Computed values

| compound | symmetry | case | method | average electron effective mass [m_e] |
|---|---|---|---|---|
| theta-aluminium oxide | - | uniaxially strained by +3.6% along [100] | DFT (r2SCAN) | 0.39 |
| K2CdSiS4 | I-42m | - | DFT (r2SCAN) | 0.30 |